Relaxed structures from a DFT study of an O vacancy near the interface of monoclinic ZrO2(001) on amorphous SiO2

They can include metastable forms and reference structures, such as a clean host or a free molecule. Learned potentials proposed many of the starting structures, and made any amorphous part.

A periodic cell (O177Si39Zr50, charge +2), relaxed in r2SCAN:
266
Lattice="11.5549 0 0 0.1303 11.6515 0 0 0 26.6745" pbc="T T T"
O 3.457 11.323 0.009
O 10.647 1.863 0.113
O 0.596 4.136 0.074
O 8.175 8.813 0.06
O 1.289 6.795 0.231
O 6.287 4.194 0.315
O 2.832 2.224 0.521
O 9.793 5.417 0.498
O 0.759 9.32 0.453
O 7.577 0.242 0.62
O 5.412 7.115 0.746
Zr 5.807 11.49 0.671
Zr 3.483 6.697 1.005
Zr 10.059 9.181 1.135
Zr 0.838 2.273 1.257
Zr 7.877 4.524 1.264
Zr 9.233 0.837 1.429
Zr 4.834 3.176 1.395
Zr 0.142 5.605 1.647
Zr 6.844 8.018 1.615
Zr 2.365 10.284 1.565
O 3.682 4.876 1.743
O 1.193 0.345 1.825
O 8.429 2.715 1.825
O 5.982 9.826 1.895
O 10.758 7.46 1.997
O 3.239 8.485 2.214
O 5.547 1.442 2.37
O 7.81 6.239 2.447
O 10.232 10.78 2.433
O 0.917 3.818 2.585
O 8.68 8.753 2.743
O 10.918 1.761 2.776
O 6.38 4.032 2.84
O 1.781 6.3 2.796
O 3.896 11.056 2.767
O 3.569 2.855 3.227
O 10.386 5.165 3.212
O 8.219 0.568 3.3
O 1.254 9.844 3.288
O 5.886 7.63 3.438
Zr 4.908 9.449 3.732
Zr 0.211 0.047 3.762
Zr 7.212 2.315 3.756
Zr 2.652 4.619 3.78
Zr 9.548 7.045 3.756
Zr 4.011 1.063 4.064
Zr 1.74 8.01 4.115
Zr 10.939 3.387 4.216
Zr 6.369 5.743 4.189
Zr 8.715 10.405 4.162
O 1.961 0.782 4.449
O 4.371 5.394 4.492
O 6.698 10.088 4.494
O 8.939 3.047 4.551
O 11.317 7.58 4.586
O 3.627 8.334 5.034
O 5.902 1.335 5.063
O 1.315 3.663 5.143
O 8.277 5.993 5.124
O 10.618 10.662 5.088
O 11.253 1.495 5.392
O 6.673 3.817 5.425
O 2.09 6.12 5.43
O 9.041 8.459 5.403
O 4.422 10.81 5.36
O 3.618 2.089 5.923
O 1.358 9.042 5.915
O 10.572 4.456 5.979
O 5.99 6.684 6.039
O 8.326 11.417 5.958
Zr 1.612 1.75 6.376
Zr 8.542 4.087 6.427
Zr 3.953 6.397 6.42
Zr 10.934 8.681 6.42
Zr 6.31 11.049 6.373
Zr 9.969 0.421 6.785
Zr 5.357 2.78 6.773
Zr 7.748 7.409 6.843
Zr 3.114 9.731 6.751
Zr 0.776 5.111 6.852
O 6.79 9.209 7.147
O 2.17 11.535 7.08
O 9.064 2.271 7.2
O 4.421 4.591 7.19
O 11.429 6.922 7.294
O 6.236 1.06 7.702
O 4.022 8.037 7.738
O 10.951 10.355 7.69
O 1.649 3.384 7.763
O 8.623 5.706 7.81
O 0.107 1.278 8.013
O 4.813 10.598 7.97
O 7.072 3.643 8.054
O 2.468 5.955 8.087
O 9.425 8.245 8.083
O 1.998 9.361 8.518
O 8.864 0.077 8.562
O 4.28 2.452 8.575
O 11.214 4.739 8.666
O 6.682 7.083 8.711
Zr 7.969 1.892 8.996
Zr 5.699 8.887 9.011
Zr 1.099 11.193 8.967
Zr 3.342 4.248 9.063
Zr 10.302 6.57 9.163
Zr 4.719 0.608 9.352
Zr 9.441 9.906 9.428
Zr 0.144 2.919 9.452
Zr 7.141 5.257 9.514
Zr 2.494 7.624 9.511
O 2.717 0.239 9.732
O 7.441 9.589 9.791
O 5.133 4.909 9.94
O 9.707 2.427 9.961
O 0.529 7.141 9.998
O 6.621 0.855 10.315
O 11.33 10.214 10.265
O 2.021 3.208 10.369
O 4.432 7.81 10.418
O 9.016 5.43 10.467
O 0.46 0.996 10.629
O 7.394 3.321 10.612
O 5.176 10.32 10.575
O 2.858 5.648 10.706
O 9.765 7.99 10.794
O 4.332 1.648 11.127
O 2.111 8.938 11.149
O 9.022 11.057 11.193
O 11.323 3.909 11.326
Zr 2.312 1.224 11.632
O 6.743 6.179 11.587
Zr 9.273 3.65 11.698
Zr 4.735 5.956 11.733
Zr 7.106 10.55 11.694
Zr 0.107 8.333 11.801
Zr 6.159 2.22 11.876
Zr 10.812 11.648 11.928
Zr 3.869 9.549 11.968
Zr 1.556 4.641 12.12
O 3.044 11.238 12.414
Zr 8.469 7.098 12.487
O 7.575 8.835 12.454
O 5.019 3.878 12.588
O 1.479 6.955 12.648
O 11.041 9.92 12.774
O 9.685 1.676 12.913
O 2.555 2.92 12.943
O 7.253 0.69 12.963
O 7.65 3.1 13.142
O 4.024 7.771 13.06
O 0.694 0.642 13.238
O 9.424 4.978 13.184
O 5.493 10.62 13.156
O 10.564 7.12 13.254
O 3.295 5.454 13.368
Si 4.015 3.11 13.644
O 4.777 1.597 13.685
Si 8.283 1.727 13.749
O 0.462 4.837 13.722
Si 2.731 6.953 13.671
Si 10.662 5.638 14.025
Si 5.049 0.051 14.325
O 1.593 9.899 14.328
O 8.173 7.008 14.465
Si 0.844 11.375 14.564
O 3.926 3.555 15.147
O 2.316 7.485 15.143
O 3.941 11.106 15.13
O 10.887 11.108 15.136
O 8.217 1.688 15.368
O 6.147 0.256 15.477
O 10.499 5.44 15.619
Si 1.622 8.878 15.612
O 9.062 9.195 15.651
O 1.54 0.393 15.803
Si 8.336 7.744 15.884
O 11.629 8.727 16.038
Si 10.454 9.863 16.099
Si 6.906 1.389 16.333
Si 2.939 11.2 16.382
O 6.012 2.741 16.538
O 6.87 7.927 16.51
Si 4.627 3.602 16.592
O 2.472 9.676 16.752
O 4.81 5.175 16.899
O 9.155 6.968 17.079
Si 10.375 5.911 17.159
O 3.48 0.311 17.623
O 3.534 2.974 17.595
O 0.197 6.618 17.631
O 10.353 10.427 17.593
O 4.658 7.758 17.73
O 7.24 0.765 17.784
Si 6.164 8.376 17.875
Si 4.253 6.206 18.026
O 6.392 9.965 17.982
O 2.67 6.077 18.219
O 10.15 4.726 18.286
Si 3.126 1.672 18.442
O 1.555 1.639 18.783
Si 1.238 6.44 18.848
Si 7.111 11.161 18.805
Si 10.166 10.699 19.16
O 6.748 7.737 19.264
O 5.016 5.738 19.375
O 8.564 10.788 19.448
O 10.83 0.397 19.55
Si 10.857 4.408 19.743
O 1.345 7.804 19.695
O 4.05 1.721 19.752
O 0.683 5.257 19.806
Si 0.423 1.463 19.93
O 11.204 2.868 20.045
O 10.865 9.501 20.015
O 6.042 11.475 19.979
Si 6.236 6.473 20.124
O 7.461 5.455 20.352
O 1.867 10.215 20.53
Si 0.76 9.016 20.553
Si 4.886 0.788 20.758
O 9.898 4.846 20.98
O 1.211 0.989 21.299
O 5.878 1.738 21.605
Si 8.423 5.012 21.568
O 5.627 6.872 21.591
Si 2.262 11.332 21.649
O 3.863 11.648 21.627
O 5.316 4.244 22.077
O 0.599 8.57 22.12
O 7.831 3.613 22.207
Si 6.325 3.029 22.433
Si 5.173 5.749 22.658
O 8.421 6.218 22.693
O 1.82 10.677 23.108
O 3.681 5.879 23.211
Si 0.847 9.411 23.468
O 6.122 2.539 23.982
O 6.158 5.884 23.952
Si 7.542 6.691 23.971
O 10.982 9.888 24.087
O 7.26 8.259 24.234
O 10.257 0.7 24.415
O 11.421 2.99 24.486
O 1.828 4.7 24.453
O 8.459 10.482 24.577
O 3.592 1.484 24.652
Si 3.327 5.241 24.654
O 1.398 8.426 24.674
O 10.927 5.521 24.784
Si 9.982 10.854 24.885
Si 4.872 2.479 24.975
O 4.228 3.957 25.12
Si 0.443 4.356 25.122
Si 11.244 1.612 25.266
O 8.377 6.238 25.304
Si 7.457 9.45 25.323
O 1.169 1.024 25.702
Si 9.898 6.243 25.776
O 3.497 6.366 25.759
O 6.122 10.197 25.814
Si 2.797 1.058 26.001
O 10.601 7.753 25.988
Si 0.716 8.063 26.089
O 5.307 1.831 26.426
O 10.149 10.824 26.51

A periodic cell (O177Si39Zr50), relaxed in r2SCAN:
266
Lattice="11.5549 0 0 0.1303 11.6515 0 0 0 26.6745" pbc="T T T"
O 0.553 4.098 0.042
O 10.626 1.821 0.095
O 8.015 8.906 0.103
O 3.538 11.434 0.083
O 1.118 6.791 0.204
O 2.642 8.769 0.202
O 6.214 4.238 0.316
O 2.811 2.298 0.501
O 9.749 5.322 0.533
O 7.567 0.263 0.568
Zr 5.786 11.508 0.665
O 5.356 7.172 0.814
Zr 10.084 9.052 0.946
Zr 3.407 6.859 0.977
Zr 0.82 2.26 1.235
Zr 7.842 4.521 1.237
Zr 9.223 0.792 1.402
Zr 4.781 3.242 1.394
Zr 0.135 5.62 1.579
Zr 6.842 8.038 1.649
Zr 2.509 10.24 1.611
O 1.214 0.313 1.771
O 8.396 2.704 1.817
O 3.648 4.939 1.759
O 5.953 9.843 1.912
O 10.747 7.42 2.016
O 5.53 1.472 2.37
O 7.795 6.217 2.445
O 10.223 10.775 2.383
O 0.926 3.819 2.558
O 3.353 8.471 2.627
O 8.692 8.725 2.741
O 10.925 1.756 2.759
O 6.364 4.04 2.845
O 1.758 6.35 2.793
O 3.941 11.069 2.813
O 3.566 2.88 3.241
O 10.403 5.16 3.245
O 1.229 9.802 3.227
O 8.201 0.553 3.278
O 5.966 7.653 3.531
Zr 0.22 0.007 3.681
Zr 7.219 2.312 3.714
Zr 2.664 4.668 3.722
Zr 9.584 7.044 3.734
Zr 4.919 9.427 3.797
Zr 4.027 1.086 4.053
Zr 1.812 8.018 4.146
Zr 8.754 10.383 4.095
Zr 10.956 3.395 4.176
Zr 6.386 5.74 4.184
O 1.968 0.769 4.434
O 8.946 3.041 4.545
O 4.379 5.423 4.509
O 6.744 10.105 4.509
O 11.342 7.603 4.595
O 5.915 1.338 5.063
O 1.321 3.674 5.126
O 8.289 5.985 5.136
O 10.636 10.648 5.057
O 3.69 8.321 5.208
O 11.263 1.481 5.375
O 6.679 3.813 5.426
O 2.103 6.133 5.438
O 9.056 8.456 5.415
O 4.446 10.815 5.394
O 3.626 2.09 5.928
O 1.384 9.093 5.918
O 8.361 11.427 5.942
O 10.586 4.441 5.987
O 6.014 6.655 6.091
Zr 1.614 1.747 6.334
Zr 8.557 4.088 6.397
Zr 3.974 6.409 6.429
Zr 10.96 8.685 6.388
Zr 6.359 11.05 6.352
Zr 9.986 0.423 6.738
Zr 5.369 2.776 6.753
Zr 0.79 5.106 6.818
Zr 7.774 7.406 6.823
Zr 3.149 9.736 6.787
O 2.193 11.551 7.099
O 9.078 2.27 7.2
O 4.428 4.578 7.199
O 6.805 9.204 7.161
O 11.443 6.922 7.291
O 6.257 1.068 7.703
O 10.966 10.371 7.678
O 1.662 3.389 7.753
O 8.644 5.707 7.813
O 4.038 8.027 7.822
O 0.118 1.291 8.006
O 4.843 10.597 7.993
O 7.088 3.648 8.051
O 2.481 5.959 8.092
O 9.448 8.251 8.093
O 2.002 9.362 8.538
O 8.873 0.076 8.554
O 4.295 2.445 8.582
O 11.229 4.741 8.669
O 6.714 7.087 8.741
Zr 1.106 11.203 8.946
Zr 7.985 1.89 8.972
Zr 3.353 4.243 9.042
Zr 5.723 8.88 9.016
Zr 10.322 6.571 9.143
Zr 4.738 0.606 9.339
Zr 0.16 2.922 9.426
Zr 9.455 9.92 9.401
Zr 7.16 5.253 9.49
Zr 2.518 7.62 9.509
O 2.734 0.225 9.744
O 7.465 9.591 9.805
O 5.147 4.916 9.942
O 9.722 2.425 9.963
O 0.543 7.15 9.997
O 6.633 0.849 10.315
O 11.335 10.213 10.258
O 2.028 3.201 10.364
O 9.024 5.425 10.467
O 4.45 7.802 10.461
O 0.472 0.993 10.621
O 7.404 3.316 10.605
O 5.195 10.31 10.59
O 2.865 5.64 10.705
O 9.777 7.973 10.814
O 4.346 1.644 11.132
O 2.122 8.941 11.162
O 9.032 11.067 11.193
O 11.335 3.915 11.325
Zr 2.328 1.214 11.615
O 6.757 6.18 11.612
Zr 9.284 3.655 11.676
Zr 4.75 5.964 11.721
Zr 7.122 10.547 11.69
Zr 0.115 8.333 11.791
Zr 6.173 2.22 11.861
Zr 10.821 11.648 11.91
Zr 3.875 9.548 11.973
Zr 1.564 4.637 12.104
O 3.06 11.243 12.437
Zr 8.485 7.096 12.476
O 7.602 8.839 12.469
O 5.03 3.871 12.589
O 1.485 6.952 12.641
O 11.056 9.926 12.772
O 9.697 1.671 12.921
O 2.56 2.915 12.933
O 7.258 0.692 12.966
O 7.661 3.104 13.136
O 4.022 7.791 13.094
O 0.694 0.639 13.239
O 9.437 4.981 13.177
O 5.508 10.609 13.169
O 10.579 7.125 13.28
O 3.307 5.459 13.363
Si 4.02 3.101 13.629
O 4.783 1.591 13.69
Si 8.29 1.731 13.742
O 0.48 4.84 13.727
Si 2.732 6.952 13.669
Si 10.674 5.631 14.023
Si 5.051 0.046 14.321
O 1.586 9.888 14.335
O 8.177 7.008 14.473
Si 0.835 11.365 14.554
O 3.911 3.542 15.134
O 2.295 7.469 15.146
O 3.945 11.107 15.14
O 10.883 11.105 15.145
O 8.21 1.698 15.366
O 6.145 0.253 15.48
O 10.482 5.404 15.617
Si 1.614 8.868 15.616
O 9.057 9.201 15.667
O 1.532 0.381 15.799
Si 8.343 7.742 15.886
O 11.626 8.733 16.065
Si 10.449 9.868 16.114
Si 6.898 1.394 16.325
Si 2.932 11.192 16.378
O 5.998 2.743 16.534
O 6.884 7.916 16.538
Si 4.606 3.596 16.578
O 2.477 9.665 16.749
O 4.779 5.172 16.88
O 9.178 6.975 17.077
Si 10.379 5.896 17.152
O 3.45 0.307 17.631
O 3.513 2.968 17.582
O 0.226 6.571 17.593
O 10.338 10.439 17.606
O 4.654 7.752 17.726
O 7.227 0.776 17.782
Si 6.157 8.381 17.885
Si 4.256 6.199 18.026
O 6.375 9.974 17.975
O 10.131 4.744 18.309
O 2.679 6.067 18.265
Si 3.092 1.674 18.437
O 1.516 1.659 18.766
Si 1.23 6.447 18.847
Si 7.085 11.174 18.804
Si 10.144 10.715 19.174
O 5.055 5.719 19.345
O 6.717 7.769 19.293
O 8.537 10.801 19.45
O 10.792 0.428 19.549
O 1.312 7.845 19.633
O 4.007 1.728 19.75
Si 10.828 4.439 19.776
O 0.651 5.297 19.83
Si 0.396 1.486 19.93
O 10.841 9.525 20.034
O 6.004 11.49 19.965
O 11.189 2.896 20.055
Si 6.216 6.493 20.149
O 7.464 5.515 20.396
O 1.837 10.24 20.504
Si 0.747 9.027 20.553
Si 4.845 0.796 20.76
O 9.871 4.867 21.015
O 1.193 1.01 21.285
O 3.696 -0.001 21.621
O 5.838 1.753 21.591
Si 8.397 5.032 21.624
O 5.538 6.882 21.58
Si 2.218 11.336 21.655
O 5.275 4.259 22.052
O 0.633 8.536 22.098
O 7.792 3.61 22.188
Si 6.281 3.045 22.429
Si 5.086 5.756 22.654
O 8.363 6.192 22.782
O 1.744 10.684 23.085
O 3.589 5.88 23.186
Si 0.775 9.394 23.468
O 10.851 9.886 23.892
O 6.097 2.549 23.968
O 6.048 5.888 23.95
Si 7.461 6.628 24.073
O 7.231 8.206 24.317
O 10.248 0.677 24.388
O 1.718 4.731 24.41
O 11.389 2.961 24.464
O 3.584 1.466 24.644
Si 3.228 5.229 24.635
O 8.393 10.485 24.566
O 1.292 8.507 24.708
O 10.768 5.465 24.797
Si 9.94 10.82 24.819
Si 4.843 2.486 24.966
O 4.154 3.94 25.021
Si 0.346 4.36 25.106
Si 11.232 1.583 25.251
Si 7.379 9.474 25.336
O 8.197 6.016 25.393
O 1.175 1.026 25.699
Si 9.759 6.201 25.817
O 3.445 6.277 25.79
O 6.043 10.267 25.756
Si 2.803 1.093 26.021
O 10.164 7.727 26.017
O 5.291 1.883 26.423
Si 1.076 8.39 26.352
O 10.182 10.771 26.433

A periodic cell (O177Si39Zr50, charge +1, net moment 1 μB), relaxed in r2SCAN:
266
Lattice="11.5549 0 0 0.1303 11.6515 0 0 0 26.6745" pbc="T T T"
O 10.664 1.656 0.118
O 0.511 4.098 0.107
O 2.575 8.775 0.109
O 7.97 8.835 0.138
O 3.653 11.447 0.101
O 1.157 6.737 0.165
O 6.189 4.271 0.366
O 2.874 2.297 0.54
O 7.697 0.163 0.575
O 9.705 5.303 0.564
Zr 5.901 11.527 0.642
O 5.274 7.114 0.798
Zr 9.913 8.967 1.002
Zr 0.875 2.241 1.304
Zr 7.819 4.521 1.283
Zr 3.396 6.848 1.251
Zr 9.265 0.855 1.52
Zr 4.79 3.211 1.456
Zr 0.083 5.586 1.609
Zr 2.574 10.265 1.607
Zr 6.751 8.007 1.687
O 1.24 0.236 1.784
O 3.627 4.932 1.766
O 8.348 2.698 1.854
O 5.9 9.837 1.887
O 10.751 7.451 2.036
O 5.526 1.439 2.39
O 10.167 10.73 2.379
O 7.746 6.214 2.475
O 0.9 3.885 2.628
O 3.366 8.441 2.594
O 10.829 1.729 2.789
O 1.767 6.368 2.801
O 8.61 8.691 2.758
O 6.33 4.024 2.888
O 3.903 11.04 2.896
O 1.219 9.746 3.149
O 8.177 0.555 3.341
O 3.553 2.878 3.279
O 10.366 5.168 3.257
O 5.897 7.635 3.529
Zr 0.261 0.011 3.678
Zr 7.21 2.314 3.776
Zr 2.612 4.647 3.79
Zr 9.56 7.032 3.776
Zr 4.924 9.446 3.855
Zr 4.018 1.085 4.112
Zr 8.759 10.382 4.122
Zr 10.963 3.367 4.209
Zr 6.364 5.719 4.232
Zr 1.765 8.034 4.177
O 1.991 0.71 4.503
O 4.353 5.426 4.518
O 6.733 10.094 4.523
O 8.938 3.049 4.567
O 11.324 7.588 4.62
O 5.91 1.341 5.106
O 10.644 10.656 5.057
O 1.329 3.655 5.175
O 8.276 5.992 5.157
O 3.661 8.338 5.203
O 11.278 1.489 5.396
O 9.049 8.459 5.429
O 4.459 10.818 5.444
O 6.672 3.824 5.456
O 2.082 6.127 5.459
O 1.363 9.118 5.919
O 3.622 2.094 5.961
O 10.585 4.443 5.997
O 8.364 11.406 5.964
O 5.996 6.666 6.101
Zr 1.611 1.738 6.385
Zr 8.561 4.086 6.43
Zr 10.944 8.69 6.422
Zr 6.364 11.049 6.399
Zr 3.955 6.407 6.455
Zr 9.991 0.422 6.755
Zr 5.365 2.779 6.796
Zr 3.141 9.737 6.82
Zr 0.777 5.104 6.862
Zr 7.762 7.406 6.855
O 2.204 11.548 7.145
O 9.072 2.264 7.209
O 4.423 4.584 7.219
O 6.799 9.202 7.182
O 11.443 6.93 7.315
O 6.252 1.062 7.733
O 10.963 10.37 7.694
O 1.656 3.384 7.791
O 8.637 5.709 7.825
O 4.03 8.027 7.831
O 0.116 1.284 8.027
O 4.839 10.59 8.026
O 7.086 3.643 8.071
O 2.474 5.956 8.117
O 9.44 8.252 8.109
O 8.871 0.074 8.568
O 4.293 2.447 8.608
O 1.987 9.352 8.553
O 11.22 4.741 8.685
O 6.706 7.085 8.752
Zr 7.983 1.885 8.996
Zr 5.716 8.879 9.049
Zr 1.105 11.2 8.981
Zr 3.351 4.246 9.079
Zr 10.314 6.573 9.172
Zr 4.733 0.604 9.375
Zr 9.45 9.922 9.427
Zr 0.162 2.922 9.457
Zr 7.152 5.252 9.516
Zr 2.511 7.619 9.541
O 2.731 0.221 9.775
O 7.46 9.592 9.823
O 9.722 2.427 9.967
O 5.141 4.916 9.966
O 0.54 7.138 10.026
O 6.633 0.85 10.339
O 11.333 10.211 10.277
O 2.031 3.204 10.394
O 9.02 5.42 10.464
O 4.447 7.805 10.477
O 0.469 0.994 10.641
O 7.403 3.315 10.621
O 5.194 10.313 10.618
O 2.864 5.645 10.737
O 9.774 7.97 10.834
O 4.346 1.651 11.155
O 2.121 8.938 11.185
O 9.037 11.065 11.212
O 11.335 3.916 11.34
Zr 2.324 1.221 11.646
O 6.754 6.182 11.62
Zr 9.282 3.649 11.684
Zr 7.121 10.552 11.717
Zr 4.747 5.966 11.755
Zr 0.114 8.321 11.822
Zr 6.173 2.224 11.886
Zr 10.827 11.642 11.936
Zr 3.876 9.552 12.002
Zr 1.562 4.641 12.14
Zr 8.476 7.1 12.498
O 7.591 8.843 12.485
O 3.069 11.248 12.456
O 5.033 3.886 12.611
O 1.484 6.953 12.68
O 11.072 9.92 12.791
O 9.707 1.679 12.919
O 7.27 0.694 12.983
O 2.566 2.923 12.959
O 7.67 3.104 13.15
O 4.026 7.786 13.112
O 0.718 0.658 13.244
O 9.414 5.002 13.151
O 5.512 10.619 13.193
O 10.573 7.127 13.311
O 3.302 5.462 13.404
O 4.804 1.608 13.703
Si 4.026 3.112 13.654
O 0.458 4.837 13.747
Si 2.734 6.96 13.706
Si 8.306 1.733 13.752
Si 10.643 5.62 14.028
Si 5.071 0.065 14.342
O 1.609 9.918 14.361
O 8.171 7.017 14.488
Si 0.864 11.397 14.57
O 10.897 11.141 15.113
O 3.912 3.535 15.164
O 2.308 7.505 15.177
O 3.956 11.155 15.16
O 8.248 1.699 15.374
O 6.172 0.268 15.494
O 10.381 5.326 15.599
O 9.092 9.214 15.639
Si 1.641 8.911 15.652
O 1.542 0.413 15.826
Si 8.371 7.765 15.891
O 0.101 8.802 16.127
Si 10.461 9.918 16.099
Si 6.932 1.413 16.329
Si 2.954 11.24 16.407
O 6.044 2.771 16.518
Si 4.657 3.626 16.581
O 6.925 7.965 16.559
O 4.855 5.207 16.841
O 2.514 9.709 16.777
Si 10.37 5.861 17.12
O 9.223 7 17.071
O 0.279 6.465 17.446
O 3.484 0.365 17.648
O 3.592 3.028 17.631
O 10.295 10.561 17.555
O 4.679 7.779 17.716
O 7.253 0.811 17.793
Si 6.175 8.424 17.893
Si 4.299 6.216 17.988
O 6.383 10.017 17.999
O 2.723 6.031 18.202
O 10.128 4.756 18.322
Si 3.144 1.731 18.464
Si 1.261 6.444 18.719
O 1.566 1.724 18.782
Si 7.112 11.214 18.815
Si 10.158 10.796 19.132
O 5.08 5.738 19.32
O 6.727 7.809 19.305
O 1.345 7.92 19.355
O 10.813 0.502 19.525
O 8.563 10.847 19.464
O 4.047 1.771 19.791
Si 10.856 4.487 19.779
O 0.652 5.394 19.798
Si 0.433 1.533 19.93
O 10.886 9.579 19.927
O 6.056 11.547 19.991
O 11.261 2.959 20.092
Si 6.224 6.522 20.135
Si 0.806 9.051 20.342
O 7.472 5.549 20.4
O 1.893 10.268 20.367
Si 4.877 0.819 20.786
O 9.892 4.902 21.02
O 1.218 0.993 21.273
Si 8.411 5.05 21.612
O 5.515 6.906 21.561
Si 2.256 11.312 21.569
O 3.856 11.632 21.599
O 5.828 1.744 21.704
O 0.728 8.444 21.851
O 5.285 4.284 22.019
O 7.803 3.626 22.17
Si 6.291 3.084 22.444
Si 5.084 5.771 22.623
O 8.36 6.193 22.787
O 1.808 10.564 22.966
O 3.572 5.838 23.162
Si 0.881 9.238 23.241
O 10.982 9.626 23.793
O 6.016 5.933 23.94
O 6.103 2.737 24.025
Si 7.457 6.63 24.068
O 7.248 8.212 24.309
O 10.486 0.438 24.425
O 1.508 8.227 24.359
O 11.451 2.851 24.543
O 1.689 4.75 24.496
Si 3.197 5.261 24.622
O 3.639 1.597 24.691
O 8.617 10.366 24.681
O 10.728 5.375 24.827
Si 10.204 10.568 24.834
Si 4.882 2.619 25.047
O 4.157 4.092 25.199
Si 0.313 4.283 25.168
Si 11.342 1.445 25.313
Si 7.452 9.458 25.335
O 8.178 6.014 25.394
O 3.241 6.59 25.613
O 1.293 0.911 25.719
O 6.145 10.316 25.703
Si 9.738 6.166 25.836
Si 1.947 7.673 25.775
Si 2.887 1.107 26.053
O 10.183 7.672 26.077
O 10.626 10.368 26.391
O 5.368 1.929 26.455
